Computed values

Within HSE06, a (110) thin film of F₆K₂Si (about 12 Å thick) is found to have a theoretical bandgap energy of 8.7 eV.